the reaction H2O2* → 2 OH* on Ir(111) precovered with 9.7 O per nm², 1.03 nm² cell
functional: harmonic transition-state theory on r2SCAN+rVV10//rev-vdW-DF2
remark: the same calculation in rev-vdW-DF2 missed its lab check on clean surfaces' barriers; a structure isn't fully relaxed; the layer rearranges into a higher form than its reference, and a lower one may exist; the search may have missed a lower arrangement of the layer; any barrier to entering the layer is left out
log10 of the probability of reaction per impinging gas molecule at 300 °C, provided the layer does not block it: -0.6

H₂O₂* → OOH* + H*, Rh(111), 2.5 Me-amd nm⁻² precoverage, 1.57 nm² cell, Me-amd: N,N'-dimethylacetamidinate
functional: harmonic transition-state theory on r2SCAN+rVV10//rev-vdW-DF2
remark: the same calculation in rev-vdW-DF2 missed its lab check on clean surfaces' barriers; any barrier to entering the layer is left out; the slab's lower magnetic state isn't used; may be too fast, as any rise to the separated fragments isn't counted; a reactant or product has no intact minimum
log10 of the probability of reaction per impinging gas molecule at 300 °C, provided the layer does not block it: 0.0

reaction Mo(CH2CHCH2)Cp(CO)2* → MoCp(CO)2* + CH2CHCH2* on Mo(321) precovered with 10.8 H per nm², periodic surface cell of 1.67 square nanometres
functional: harmonic transition-state theory on RPBE//rev-vdW-DF2
remark: may be too fast, as any rise to the separated fragments isn't counted
log10 of the probability of reaction per impinging gas molecule at 300 °C, provided the layer does not block it: -13.4

N₂H₄* → 2 NH₂* at an Ru(101̄5) surface covered beforehand by 1.8 (EtCp) per square nanometre, periodic surface cell of 1.69 square nanometres
functional: harmonic transition-state theory on r2SCAN+rVV10//rev-vdW-DF2
remark: the same calculation in rev-vdW-DF2 missed its lab check on clean surfaces' barriers; any barrier to entering the layer is left out
log10 of the probability of reaction per impinging gas molecule at 300 °C, provided the layer does not block it: 0.0